Simulation summary

PBEsol+DMFT predicts that strontium ruthenium sulfide (SrRu2S6) (space group P-31m, #162) has a largest persistent d-electron local moment in the paramagnet of 0.000 μB and a highest instantaneous on-site magnetic moment of the d electrons of 1.331 μB.

mBEEF gives tungsten vanadium selenide (W2VSe6) (space group Cm, #8) a density of states N(E) averaged over approximately EF ± 0.2 eV of 0.440 states/eV per atom.

HSE12s predicts that Sr2BiAsO2Te3 (space group Cm, #8) has a calculated minimum direct energy gap of 1.468 eV.

EAM (force field) gives the Zr-Pt-Al compound ZrPt6Al (space group P4/mmm, #123) an elastic stiffness constant C44 of 35.81 GPa, a Voigt-Reuss-Hill Poisson ratio ν_VRH of 0.425, a longitudinal sound velocity vl (polycrystalline) of 3.685 km s⁻¹, a shear sound speed (polycrystalline) of 1.327 km s⁻¹ and a Debye temperature (elastic) of 177.7 K.